First-principles data

With r²SCAN+rVV10, we obtain for a single Re adatom on monolayer 1T-SnS2 (remark: a lower site may have been missed; the adatom is metastable, as it's lower once it enters or rearranges the surface; may depend on the cell and k-mesh) a shortest distance to an S atom at the most stable adsorption site of 2.20 Å, a height h at the preferred adsorption site, above the top atom of the clean surface of 0.16 Å, a Bader charge in the ground-state adsorption site of 0.76 e and a Hirshfeld spin moment (absolute value) of the adsorbed atom at its global-minimum adsorption site of 0.26 Bohr magnetons.